| Crystal | Case | Functional | Remark | Result |
|---|---|---|---|---|
| CHCC* → CCC* + H* step on the (101) face of Al/Cu-terminated θ-CuAl2 | - | r2SCAN+rVV10//rev-vdW-DF2 | the same calculation in rev-vdW-DF2 missed its lab check; the surface itself rearranges | activation energy from the adsorbed reactant 1.69 eV |
| the reaction SiHI3* → SiI3* + H* on Co/Si-terminated CoSi2(110) | - | r2SCAN+rVV10//rev-vdW-DF2 | the same calculation in rev-vdW-DF2 missed its lab check; it probably has a faster way to split; the saddle is mainly another motion than the bond's breaking | activation energy from the adsorbed reactant 0.35 eV; saddle-point energy with respect to the gaseous reactant -0.87 eV |
| reaction Rh(acac)(cod)* → Rh(cyclo[CH2CH2CHCHCH2CHCHCH])(acac)* + H* on Rh(211) | acac: acetylacetonate, cod: 1,5-cyclooctadiene | r2SCAN+rVV10//rev-vdW-DF2 | the same calculation in rev-vdW-DF2 missed its lab check; the slab's lower magnetic state isn't used | activation energy from the adsorbed reactant 0.38 eV; saddle-point energy with respect to the gaseous reactant -3.87 eV |
| the reaction Ir(Me-amd)(CO)2* → Ir(CH3NC(CH3)NCH2)(CO)2* + H* on Ir(111) precovered with 5.6 CO per nm² | 1.61 nm² cell, Me-amd: N,N'-dimethylacetamidinate | optB88-vdW//rev-vdW-DF2 | the same calculation in rev-vdW-DF2 missed its lab check on clean surfaces' barriers | activation energy from the adsorbed reactant 0.93 eV |
| cleavage of hydrogen from surface-bound CH2CHCH, with CH2CCH and H both staying adsorbed, on Ni2Al3(10-11) terminated by aluminum | - | RPBE//rev-vdW-DF2 | - | activation energy from the adsorbed reactant 1.39 eV |
| AlH(CH3)2* → AlH(CH3)* + CH3* on Al-terminated NiAl(100) | - | r2SCAN+rVV10//rev-vdW-DF2 | the same calculation in rev-vdW-DF2 missed its lab check; the saddle has no imaginary mode on a rigid slab | activation energy from the adsorbed reactant 0.02 eV; saddle-point energy with respect to the gaseous reactant -2.42 eV |
| the reaction AlH2(CH3O)* → AlH2* + CH3O* on Al-terminated D023-ZrAl3(110) | - | RPBE//rev-vdW-DF2 | - | activation energy from the adsorbed reactant 0.72 eV; saddle-point energy with respect to the gaseous reactant -1.15 eV |
| the reaction Co(Me-amd)2* → Co(CH3NC(CH3)NCH2)(Me-amd)* + H* on Co/Si-terminated CoSi(100) precovered with 2.6 N(CH3)2 per nm² | 1.56 nm² cell, Me-amd: N,N'-dimethylacetamidinate | rev-vdW-DF2 | this method missed its lab check on clean surfaces' barriers | activation energy from the adsorbed reactant 1.03 eV; saddle-point energy with respect to the gaseous reactant -1.69 eV |
| surface reaction SiBr2I2(a) → SiBrI2(a) + Br(a) on the Si termination of HfSi(210) (unit cell axes b < c < a) | - | RPBE//rev-vdW-DF2 | an adsorbate has partly split; it probably has a faster way to split | activation energy from the adsorbed reactant 0.21 eV |
| reaction TiCpCl3* → TiCpCl2* + Cl* on Al-terminated Al3Ti(110) precovered with 7.1 CH3 per nm² | cell cross-section 1.4 nm^2 | rev-vdW-DF2 | this method missed its lab check on clean surfaces' barriers; an adsorbed state may be short-lived; the layer has a lower arrangement that the search missed; the saddle has no imaginary mode on a rigid slab; the program warned about an electronic state; the search may have missed a lower arrangement of the layer; the layer is metastable | activation energy from the adsorbed reactant 0.97 eV |
| reaction Ni(dmap)2* → Ni(dmap)* + dmap* on Ni/Si-terminated NiSi(111) precovered with 2.6 Si per nm² | 1.54 nm² cell, dmap: 1-dimethylamino-2-propoxide | rev-vdW-DF2 | this method missed its lab check on clean surfaces' barriers; the path may rise further; only an estimate, as no saddle converged | activation energy from the adsorbed reactant 0.17 eV; saddle-point energy with respect to the gaseous reactant -1.67 eV |
| elementary step WOF4* → WOF3* + F* on the Si termination of tetragonal WSi2(112) at 5.6 nm⁻² I precoverage | cell cross-section 1.24 nm^2 | RPBE//rev-vdW-DF2 | the surface itself rearranges; the layer has a lower arrangement that the search missed; the layer rearranges into a higher form than its reference, and a lower one may exist; may include a further rebuilding of the surface; the reactant is unbound in this method, so this means little | activation energy from the adsorbed reactant 1.71 eV |
| the reaction CH3OH* → CH2OH* + H* on Mo(110) precovered with 5.3 Cl per nm² | 1.12 nm² cell | rev-vdW-DF2 | this method missed its lab check on clean surfaces' barriers; the barrier may be too high, as the path starts above the reactants' lowest state | activation energy from the adsorbed reactant 0.96 eV; transition-state energy relative to that on the clean surface, both referenced to the gas phase 0.44 eV |
| the reaction N2H4* → 2 NH2* on Ru(10-15) precovered with 8.9 O per nm² | 1.35 nm² cell | rev-vdW-DF2 | this method missed its lab check on clean surfaces' barriers; the layer rearranges into a higher form than its reference, and a lower one may exist; the search may have missed a lower arrangement of the layer | activation energy from the adsorbed reactant 0.92 eV; reverse activation energy relative to the separately adsorbed products 2.17 eV; transition-state energy relative to that on the clean surface, both referenced to the gas phase 0.48 eV |
| the reaction NiCl2* → NiCl* + Cl* on Ni(111) | - | r2SCAN+rVV10//rev-vdW-DF2 | the same calculation in rev-vdW-DF2 missed its lab check | activation energy from the adsorbed reactant 0.27 eV; saddle-point energy with respect to the gaseous reactant -2.96 eV |
| elementary step SiH3Cl* → SiH3* + Cl* on NiSi2(111) (Si termination) with PF3 pre-adsorbed at 1.7 per nm² | cell cross-section 1.15 nm^2 | optB88-vdW//rev-vdW-DF2 | the same calculation in rev-vdW-DF2 missed its lab check on clean surfaces' barriers; only an estimate, as no saddle converged | activation energy from the adsorbed reactant 0.52 eV; transition-state energy relative to that on the clean surface, both referenced to the gas phase -0.16 eV |
| reaction HfCp2(NH)* → HfCp(NH)* + (Cp)* on Hf/N-terminated HfN(100) | - | rev-vdW-DF2 | this method missed its lab check; an adsorbate's ring lies on the surface, and has nearly left its metal | activation energy from the adsorbed reactant 0.22 eV |
| reaction Al(CH3)2Cl* → Al(CH3)2* + Cl* on Al/Sc-terminated Al3Sc(111) precovered with 2.5 (MeCp) per nm² | cell cross-section 2.03 nm^2 | optB88-vdW//rev-vdW-DF2 | the same calculation in rev-vdW-DF2 missed its lab check on clean surfaces' barriers; the surface itself rearranges; the layer rearranges into a higher form than its reference, and a lower one may exist; may include a further rebuilding of the surface | activation energy from the adsorbed reactant 0.36 eV; saddle-point energy with respect to the gaseous reactant -0.65 eV |
| reaction TiCpCl3* → Ti(cyclo[CCHCHCHCH])Cl3* + H* on Al-terminated γ-TiAl(110) precovered with 5.8 C2H5 per nm² | cell cross-section 1.37 nm^2 | r2SCAN+rVV10//rev-vdW-DF2 | the same calculation in rev-vdW-DF2 missed its lab check on clean surfaces' barriers; the surface itself rearranges; may include a further rebuilding of the surface; the slab's lower magnetic state isn't used | activation energy from the adsorbed reactant 2.79 eV; saddle-point energy with respect to the gaseous reactant 2.19 eV |
| the reaction SiFI3* → SiI3* + F* on Si/Ti-terminated C54-TiSi2(131) (axes a < b < c) | - | RPBE//rev-vdW-DF2 | an adsorbate has partly split; close to its periodic image, so may depend on the cell's size; the path may rise further; it probably has a faster way to split; only an estimate, as no saddle converged | activation energy from the adsorbed reactant 0.68 eV |
| SiIN(CH3)2* → N(CH3)2* + SiI* on the Mo/Si-terminated tetragonal MoSi2(110) surface | - | optB88-vdW//rev-vdW-DF2 | the same calculation in rev-vdW-DF2 missed its lab check; an adsorbate has partly split | activation energy from the adsorbed reactant 1.00 eV |
| loss of CO from adsorbed Ru(CO)4, giving Ru(CO)3* and CO*, on Al-terminated RuAl(100) already carrying 5.6 CH3 per nm² | cell cross-section 1.07 nm^2 | optB88-vdW//rev-vdW-DF2 | the same calculation in rev-vdW-DF2 missed its lab check on clean surfaces' barriers; the layer rearranges into a higher form than its reference, and a lower one may exist | activation energy from the adsorbed reactant 0.13 eV; saddle-point energy with respect to the gaseous reactant -1.59 eV; transition-state energy relative to that on the clean surface, both referenced to the gas phase 1.48 eV |
| the reaction CCN* → CN* + C* on Pt(111) | - | rev-vdW-DF2 | this method missed its lab check | activation energy from the adsorbed reactant 1.40 eV |
| Mo(NH3)I2* → Mo(NH2)(HI)I* on the Mo/N-terminated β-Mo2N(001) surface | - | optB88-vdW//rev-vdW-DF2 | the same calculation in rev-vdW-DF2 missed its lab check; the barrier may be far too high, as the path may not begin at the reactant's lowest pose; only an estimate, as no saddle converged | activation energy from the adsorbed reactant 2.48 eV |